crystal; space group; functional; a-axis length [Å]; lattice constant b [Å]; cell length c [Å]
monoclinic ordered Zr0.5Ti0.5S2; C2/m; r2SCAN+D3(BJ); 13.06; 3.545; 6.141